DFT results

crystal & symmetry & theory & colour CIELAB (L*) & colour CIELAB (a*) & colour CIELAB (b*) & colour CIELAB (C*) \\
\hline
CoRuZnGa & I-4m2, tetragonal & r2SCAN & 79 & 2 & 7 & 7 \\